[DFT-HSE06] rutile SnO2 (space group P42/mnm): calculated band gap = 2.93 eV; vs experimental value: band gap 3.5 eV (rutile)
[DD-r²SCANH] CN2OS2 (space group P212121), at 2 GPa: calculated smallest direct gap = 4.597 eV